Cr1 Cu1 F5 in C2/c, no. 15 / r2SCAN+U (remark: the magnetic order is undecided) / maximum on-site magnetic moment 2.36 μ_B / magnetization 0.00 T / energy change from FM to the most stable non-FM ordering -20 meV per magnetic atom